DFT results

A neutral vanadium monovacancy in Na₃VO₃S (R3c) (in the vanadium-rich limit) was studied in r²SCAN, where its formation energy without structural relaxation equals 15.47 eV.
Within r²SCAN, a neutral Fe monovacancy in MnFe₆Ge₆ (P6/mmm) (in the iron-rich limit) is found to have a formation energy without structural relaxation of 0.92 eV.
A neutral Mo vacancy in ZrMo2O8 (C2/m) (Mo-rich) was studied in r²SCAN+rVV10, where its formation energy without structural relaxation equals 17.95 eV and its change in total magnetic moment equals 2 Bohr magnetons.
Within r²SCAN, a neutral Ta monovacancy in Ta₄Co₂C (Fd-3m) (16c site (0, 0, 0), under Ta-rich conditions) is found to have a formation energy without structural relaxation of 3.94 eV.
Within r²SCAN, a neutral Ti monovacancy in CaTiN₂ (Pmmn) (in the titanium-rich limit) is found to have a formation energy without structural relaxation of 11.75 eV.
A neutral Gd vacancy in BaGd2O4 (Pnma) (site 4c at 0.08 0.25 0.39, Gd-rich) was studied in r²SCAN, where its formation energy without structural relaxation equals 14.35 eV.
A neutral Ge monovacancy in GeSiTe₃ (P-31m) (in the germanium-rich limit) was studied in r²SCAN+rVV10, where its formation energy without structural relaxation equals 1.66 eV.
Within r²SCAN, a neutral Fe monovacancy in ε-Fe₅Al₈ (lattice site 12e, (x, y, z) = (0.36, 0, 0), at the Fe-rich chemical potential) is found to have a formation energy without structural relaxation of 1.82 eV.
A neutral Bi vacancy in Y5Si2Bi (I4/mcm) (Bi-rich) was studied in r²SCAN, where its formation energy without structural relaxation equals 4.12 eV.
A neutral Rh monovacancy in CrCoRh₆ (P4/mmm) (Wyckoff position 2f at (0, 0.5, 0), in the Rh-rich limit) was studied in r²SCAN, where its formation energy without structural relaxation equals 1.98 eV.
A neutral Mg vacancy in Ag2MgGaF7 (Imma) (Mg-rich) was studied in r²SCAN, where its formation energy without structural relaxation equals 12.35 eV.
Within r²SCAN, a neutral Ge monovacancy in Cu₂CdGeSeS₃ (Cm) (in the germanium-rich limit) is found to have a formation energy without structural relaxation of 3.82 eV.
Within r²SCAN+rVV10, a neutral Sc vacancy in ScSiSe3 (R-3) (Sc-rich) is found to have a formation energy without structural relaxation of 7.96 eV.
Within r²SCAN, a neutral Zn monovacancy in olivine Li₂ZnBr₄ (in the zinc-rich limit) is found to have a formation energy without structural relaxation of 5.33 eV.
A neutral Si monovacancy in Ba₂Si₃O₈ (P2₁) (Wyckoff 2a, (x, y, z) = (0.15, 0.93, 0.89), Si-rich chemical potentials) was studied in r²SCAN, where its formation energy without structural relaxation equals 15.57 eV and its change in total magnetic moment equals 2 Bohr magnetons.
Within r²SCAN, a neutral S monovacancy in NaLa(SO₄)₂ (P-1) (2i, frac. coords. 0.4 0.8 0.82, μ_S at the S-rich limit) is found to have a formation energy without structural relaxation of 14.61 eV and a change in total magnetic moment of 2 Bohr magnetons.
Within r²SCAN, a neutral Hf monovacancy in AuBe5-type HfNi₅ (in the hafnium-rich limit) is found to have a formation energy without structural relaxation of 5.79 eV.
Within r²SCAN, a neutral Bi monovacancy in Zr₆CuBi₂ (P-62m) (in the bismuth-rich limit) is found to have a formation energy without structural relaxation of 4.13 eV.
Within r²SCAN+rVV10, a neutral In monovacancy in InGeS₃ (P-31m) (in the indium-rich limit) is found to have a formation energy without structural relaxation of 5.61 eV.
Within r²SCAN, a neutral Sb monovacancy in famatinite Cu₃SbS₄ (I-42m) (in the antimony-rich limit) is found to have a formation energy without structural relaxation of 3.12 eV.
A neutral Au monovacancy in CuAu₂F₈ (P2₁/c) (in the gold-rich limit) was studied in r²SCAN, where its formation energy without structural relaxation equals 6.53 eV.
A neutral Sn monovacancy in YZnSn (P6₃/mmc) (in the tin-rich limit) was studied in r²SCAN, where its formation energy without structural relaxation equals 3.23 eV.
Within r²SCAN, a neutral Nb monovacancy in Nb₈Mn (I4/mmm) (8i, frac. coords. 0.33 0 0, μ_Nb at the Nb-rich limit) is found to have a formation energy without structural relaxation of 3.28 eV.
A neutral Ga vacancy in chalcopyrite CuGaSe2 (I-42d) (Ga-rich) was studied in r²SCAN, where its formation energy without structural relaxation equals 2.88 eV.
Within r²SCAN, a neutral Mn vacancy in Mg2Mn3ScS8 (C2/m) (site 2a at 0 0 0, Mn-rich) is found to have a formation energy without structural relaxation of 5.08 eV.
Within r²SCAN, a neutral W monovacancy in scheelite-type BaWO₄ (I4₁/a) (in the tungsten-rich limit) is found to have a formation energy without structural relaxation of 19.01 eV.
Within r²SCAN, a neutral Sr monovacancy in Sr₃CaIrO₆ (R-3c) (in the strontium-rich limit) is found to have a formation energy without structural relaxation of 7.16 eV.
A neutral Sn monovacancy in SnGe₂Si (I-42d) (in the tin-rich limit) was studied in r²SCAN, where its formation energy without structural relaxation equals 3.58 eV.
Within r²SCAN, a neutral Sn monovacancy in MgCu₄Sn (F-43m) (in the tin-rich limit) is found to have a formation energy without structural relaxation of 2.60 eV.
A neutral Sn vacancy in Cu6Sn5 (C2/c) (site 4e at 0 0.8 0.25, Sn-rich) was studied in r²SCAN, where its formation energy without structural relaxation equals 1.20 eV.
Within r²SCAN+rVV10, a neutral Te monovacancy in PbSn₃Te₄ (Cmmm) (4i, frac. coords. 0 0.25 0, μ_Te at the Te-rich limit) is found to have a formation energy without structural relaxation of 2.91 eV.
Within r²SCAN, a neutral Zr monovacancy in Zr₄Ni₂N (Fd-3m) (16c site (0, 0, 0), under Zr-rich conditions) is found to have a formation energy without structural relaxation of 3.72 eV.